Simulation summary

At the r2SCAN on HSE06 geometries level, interstitial arsenic in cubic gallium arsenide (charge 0, spin 1/2, about Cs symmetry, nucleus: As with 4 Ga at 2.44 to 2.48 Å, 3.24 Å from the atom with the most spin, mean of 2 alike) shows a ⁷⁵As nuclear quadrupole coupling constant of 11.1 MHz and a N↑ − N↓ in the atom's Voronoi cell of 0.034 electrons.